Computed values

α-cristobalite SiO2(101) surface with 4.9 single silanol groups per nm², band of the bend of CH bonded to two C (mixed with the skeletal bend at C bonded to two C and Si; the 6th highest in wavenumber of 7 such; one mode per cell) at the reacting site after the step O-H* + SiPh(OMe)3 → O-SiPh(OMe)2* + MeOH, 1.6 nm² surface cell | rev-vdW-DF2 (remark: not checked against measurements; the product may have lower forms) | infrared intensity (per cell, field normal to the surface) 1.6 km/mol
3C-SiC (F-43m), La-on-Si substitution (La_Si), electrically neutral, paramagnetic with 1 unpaired e⁻ | PBEsol (partly with r²SCAN force constants) + T-matrix (remark: not checked against measurements; leaves out scattering by the defect's spin or reorientation; from a small supercell, whose images affect the defect strongly; sensitive to a small gap between the defect's levels) | resonant phonon-scattering frequency 1.7 THz
transition state of the gas-phase oxidative addition Ir(hfac)(CO) + NH3 → IrH(hfac)(NH2)(CO), singlet path; hfac: hexafluoroacetylacetonate | ωB97X-D3(BJ) | magnitude of the imaginary frequency 1032 cm-1 | total Hirshfeld charge on the first reactant's atoms -0.02 e
bare Ru(0001), reaction HfCp(NMe2)3 → Hf(C5H5)(NMe2)2* + NMe2* (HfCp(NMe2)3 = (cyclopentadienyl)tris(dimethylamido)hafnium) at a full inhibitor layer of acetylacetone (enol) (bound by Hacac → C5H7O2* + ½ H2; 2.5 per nm²), 1.57 nm² cell, gas at 10 Pa | transition-state theory on r²SCAN+rVV10 (remark: not checked against measurements; an unconfirmed saddle; the inhibitors move aside, over an unknown barrier; with estimated vibrations) | log10 of the prefactor of the reaction from the adsorbed state in s⁻¹ (250 °C) 8.4 | log10 of the rate constant of the reaction from the adsorbed state in s⁻¹ (250 °C) -15.9
unsupported (111) nanosheet comprising 5 cationic layers of orthorhombic Pca21-HfO2, polar axis: c, substitution: 3 O → 2 N, substitutions per face per cell: 1, cell area: 45 Å² | r²SCAN+rVV10 (remark: not checked against measurements) | energy of the crystal that it was cut from relative to the bulk monoclinic (P21/c) phase 44.8 meV per cation | vacuum level at the polarization's positive face minus that at its negative face -0.76 eV | change in ionisation energy from the bare film (from the bulk band edge, mean of both faces) -0.09 eV
W(110) (clean surface), reaction SiH3(NiPr2) → SiH2(NiPr2)* + H* (SiH3(NiPr2) = (diisopropylamino)silane) at a full inhibitor layer of (dimethylamino)trimethylsilane (bound by SiMe3(NMe2) → SiC5H14N* + ½ H2; 2.0 per nm²), less one molecule per cell,, surface cell area 1.48 nm² | r²SCAN+rVV10 | reacting Si-H distance at the transition state 1.97 Å | reacting Si-W distance at the transition state 2.49 Å | reacting H-W distance at the transition state 1.78 Å
gaseous AlH2(nPr), name: dihydrido(propyl)aluminium | B2GP-PLYP-D3(BJ)//ωB97X-D3(BJ) (remark: not checked against measurements) | adiabatic electron affinity 0.18 eV | anion vertical detachment energy 0.84 eV
reaction Me-amd* → CH3CNCH3* + CH3N* on Al-terminated RuAl(100), Me-amd: N,N'-dimethylacetamidinate | harmonic transition-state theory on r²SCAN+rVV10//rev-vdW-DF2 (remark: the same calculation in rev-vdW-DF2 missed its lab check on barriers) | log10 of the forward rate constant in s⁻¹ (200 °C) -1.8 | log10 of the forward rate constant in s⁻¹ (300 °C) 0.7 | log10 of the forward rate constant in s⁻¹ (400 °C) 2.4 | log10 of the backward rate constant in s⁻¹ (300 °C, per site at unit coverages) 7.4
a shorted capacitor of wurtzite AlN (0001) between MoSi2(110) electrodes, 8 cation planes thick, tetragonal MoSi2 strained to fit the film, abrupt single-domain model, polarized from bottom to top, with one N moved from the film's outermost layer into the electrode at the top interface, one per 75 Å², neutral cell | RPBE on r²SCAN+rVV10 geometries (remark: not checked against measurements; an electrode reconstructed; includes the electrode's rearranging) | energy to move that N into the electrode 4.44 eV
CCHCHCHC* → CCHCHCC* + H* on Al/Co-terminated CoAl(110) | harmonic transition-state theory on rev-vdW-DF2 (remark: this method missed its lab check on barriers) | log10 of the forward rate constant in s⁻¹ (200 °C) -4.7 | log10 of the forward rate constant in s⁻¹ (300 °C) -1.6 | log10 of the forward rate constant in s⁻¹ (400 °C) 0.7 | log10 of the backward rate constant in s⁻¹ (300 °C, per site at unit coverages) -0.3
C16 CuAl2, Pt-on-Al substitution (Pt_Al) | GGA-PBEsol (remark: not checked against measurements) | lowest principal value of the elastic dipole (positive if it expands the crystal) -6.0 eV | middle principal value of the elastic dipole (positive if it expands the crystal) -1.8 eV | highest principal value of the elastic dipole (positive if it expands the crystal) 1.0 eV
stack of ZrO2 (monoclinic, (010) orientation) between TiN(001) electrodes with its oxygen content raised by 5.5 atoms/nm², Zr atom (bonded to 8 O at 2.07 to 2.50 Å; 4.0 Å from the defect's centre; 3.1 Å into the monoclinic ZrO2(010) from the electrode's outer plane) at C on O's site (0.8 Å outside the electrode's outer plane) in a stack | LAK ΔSCF on r²SCAN geometries (remark: atoms' shifts narrowly missed their lab check; one small model of the interface; includes a wider rearrangement of the stack; atoms move off their sites; without the defect, a final state screened by an electron from the metal, up to 1 eV under the poorly screened one; a final state screened by an electron from the metal, up to 1 eV under the poorly screened one) | core-level Zr 3d binding-energy shift (relative to the same atom without the defect) 0.15 eV
gaseous AsMe, name: methylarsenic | r²SCAN-D4//ωB97X-D3(BJ) (remark: not checked against measurements) | vertical ionization energy 8.81 eV | vertical electron affinity 0.62 eV | adiabatic electron affinity 0.69 eV | anion vertical detachment energy 0.69 eV
SiH2F* dissociation to SiHF* + H* over the Ru/Si-terminated CsCl-type RuSi(110) slab | rev-vdW-DF2 (remark: this method missed its lab check) | activation barrier from the adsorbed reactant 0.54 eV
rubidium-intercalated graphite (RbC8), r2SCAN-optimized geometry with lattice parameters a < b < c | LAK + Boltzmann transport with a constant mean free path (remark: not checked against measurements) | transverse orbital magnetoresistance Δρ/ρ (averaged over three axes, with field times mean free path at 100 T nm) 1.4 % | transverse orbital magnetoresistance Δρ/ρ (averaged over three axes, with field times mean free path at 1000 T nm) 49 % | longitudinal orbital magnetoresistance Δρ/ρ (averaged over three axes, with field times mean free path at 100 T nm) 0.65 % | longitudinal orbital magnetoresistance Δρ/ρ (averaged over three axes, with field times mean free path at 1000 T nm) 17 %
L12 Al3Sc Σ5 (210)[001] symmetric tilt boundary with Cl replacing Sc, segregant areal density 0.89 nm^-2 | PBEsol + Landauer transport (remark: the same calculation in r2SCAN missed its lab check on pure metals' clean boundaries) | specific resistance added to the clean boundary's 0.67 fΩ m² | specific resistance 2.15 fΩ m² | mean electron reflection probability 55.4 % | Landauer conductance per area 0.2580 ×10¹⁵ S/m²
H-Si(111) surface with each top Si atom singly terminated, etch step (*Si)SiF3 + HCl(g) → *SiH + SiClF3(g) (HCl breaking the last Si-Si back bond), cell area 1.15 nm² | HSE06-D3(BJ)//r²SCAN+rVV10 (remark: r2SCAN+rVV10 missed its lab check on barriers) | activation barrier (from the adsorbed state) 1.77 eV | transition-state energy (relative to the separated reactants) 1.56 eV | reverse barrier (from the adsorbed products) 2.30 eV | overall barrier (largest rise from any state to a later one, desorption included) 1.77 eV
the reaction MoH2Cp2* → MoHCp2* + H* on Si-terminated tetragonal MoSi2(112) precovered with 15.7 Si per nm², 1.65 nm² cell | r²SCAN+rVV10//rev-vdW-DF2 (remark: the same calculation in rev-vdW-DF2 missed its lab check on clean surfaces' barriers; the barrier may be far too high, as the path may not begin at the reactant's lowest pose; the search may have missed a lower arrangement of the layer; the layer is metastable; the clean surface was searched harder than the layer; the clean surface's value is doubtful) | energy of the transition state less that on the clean surface, both relative to the gas 0.27 eV
vacant O site with NH introduced, near the interface of amorphous HfO2 on amorphous InGaZn4O7, 0.2 Å into the a-HfO2 from interface 1 | HSE06 (remark: one site in one model; the passivant doesn't stay bonded at the defect; includes a wider rearrangement of the stack; this method missed its lab check) | transition level above valence band of amorphous InGaZn4O7 (+4/+3) 1.07 eV
freestanding AlN thin film with (110) surfaces and 7 cation layers derived from the Fm-3m rocksalt structure, adsorbate-free | HSE06 on r²SCAN+rVV10 geometries (remark: not checked against measurements) | surface energy (mean of both faces) 3.54 J/m2 | energy relative to the bulk wurtzite (P63mc) phase 1037.8 meV per cation | energy of the crystal that it was cut from relative to the bulk wurtzite (P63mc) phase 313.3 meV per cation | magnitude of the difference between its faces' vacuum levels 0.02 eV
gaseous MoO(OH)⁺, triplet, cation of: hydroxooxomolybdenum | ωB97X-D3(BJ) | harmonic wavenumber (mode 1 of 6 in ascending order) 172 cm-1 | harmonic wavenumber (mode 2 of 6 in ascending order) 484 cm-1 | harmonic wavenumber (mode 3 of 6 in ascending order) 542 cm-1 | harmonic wavenumber (mode 4 of 6 in ascending order) 806 cm-1 | harmonic wavenumber (mode 5 of 6 in ascending order) 1151 cm-1 | harmonic wavenumber (mode 6 of 6 in ascending order) 3846 cm-1
isolated system of one neutral strontium atom and one neutral cadmium atom, state: lowest found, energy reference: free atoms | scalar-relativistic LDA (remark: not checked against measurements) | interaction energy (1.3 Å apart) 61.24 eV | interaction energy (1.4 Å apart) 42.07 eV | interaction energy (1.5 Å apart) 29.30 eV | interaction energy (1.6 Å apart) 20.72 eV | interaction energy (1.8 Å apart) 10.89 eV | interaction energy (2 Å apart) 5.944 eV
aqueous half-reaction [VO(OH)2(H2O)2] + H2O + H⁺ + e⁻ ⇌ [V(OH)3(H2O)3] | r²SCAN-D4/SMD//B3LYP-D4 with no outer waters (remark: the same calculation in ωB97M-V/SMD missed its lab check; the method's mean absolute error on like measurements is 0.26 V) | standard reduction potential vs SHE -0.30 V
tetragonal polymorph of HfO2 (P42/nmc) with tin replacing 18.8% of the host cations, fully relaxed, single Hf26Sn6O64 SQS | r²SCAN+rVV10 (remark: not checked against measurements; the tetragonal cell is distorted, and is tetragonal only on average) | Hill bulk modulus 179 GPa | Hill shear modulus 52 GPa
a-In–Ga–Zn–O with cation ratio In:Ga:Zn = 2:1:3, Zn atom (bonded to 5 O; 3.11 Å from the defect) at an O vacancy (charge 0; the missing O was bonded to 1 In and 2 Zn; nearest metals In at 1.2 Å, Zn at 2.3 Å, Zn at 2.4 Å, In at 3.0 Å and Zn at 3.1 Å) | LAK on r²SCAN geometries (remark: such values missed their lab check; a learned potential made the glass; includes a lasting rearrangement of the glass) | quadrupole coupling C_Q of ⁶⁷Zn -15.1 MHz
bare amorphous InGaZnO4, C atom (bonded to O and Mo; one of 6 alike) of intact adsorbed Mo(CO)6, coverage 0.86 per nm² | HSE06 ΔSCF on r²SCAN+rVV10 geometries (remark: not checked against measurements; one small patch, and a learned potential made the glass) | core-level C 1s binding-energy shift (relative to C bonded to O and Mo in gaseous hexacarbonylmolybdenum) -0.11 eV
wurtzite GaN containing 16.7 at.% gadolinium relative to total cations, (0001) film, +2% epitaxial strain, one Ga40Gd8N48 SQS supercell, single-domain state | r²SCAN (remark: the same calculation in r2SCAN+rVV10 missed its lab check) | piezoelectric constant d33,f of a clamped film (along its normal) 5.77 pm/V
Cu (Fm-3m), uniaxial tension along [111] superimposed on a constant hydrostatic pressure of 8 GPa, other stress components relaxed, stress and strain relative to the hydrostatic state | r²SCAN (remark: not checked against measurements; in r2SCAN an instability sets in before the peak) | ideal tensile strength (first peak of the true stress) 31.6 GPa | engineering tensile strain at the peak stress 25 %
diamond-cubic Ge (Fd-3m), Ni interstitial (Ni_i), neutral, defect concentration 1 × 10²⁰ cm⁻³ | HSE06 (partly with r²SCAN force constants) + T-matrix and Boltzmann transport (remark: the same calculation in r2SCAN missed its lab check; rough, as an atom is too loosely held to be harmonic) | reduction of the lattice thermal conductivity at 300 K 30 % | added thermal resistivity at 300 K 6.4 m K/kW
a-In–Ga–Zn–O with cation ratio In:Ga:Zn = 1:1:2, Zn atom (bonded to 5 O; 3.93 Å from the defect) at an O vacancy (charge 0; the missing O was bonded to 2 In and 2 Zn; nearest metals Zn at 1.7 Å, In at 1.8 Å, In at 2.5 Å, Zn at 2.6 Å and Zn at 3.5 Å) | r²SCAN (remark: not checked against measurements; a learned potential made the glass; with the core hole its sign may differ) | initial-state Zn 1s binding-energy shift (relative to its element's mean in the defect-free film) -0.07 eV | initial-state Zn 1s binding-energy shift (relative to the same atom without the defect) -0.06 eV
gas-phase ion-pair formation e⁻ + SiHMe2Cl → SiHMe2⁺ + Cl⁻ + e⁻ | ωB97M-V//ωB97X-D3(BJ) (remark: not checked against measurements) | thermochemical threshold energy at 0 K 8.01 eV
the gas-phase dissociative electron attachment e⁻ + SnH3(NCO) → SnH3 + NCO⁻ | B2GP-PLYP-D3(BJ)//ωB97X-D3(BJ) (remark: not checked against measurements) | thermochemical threshold energy at 0 K 0.43 eV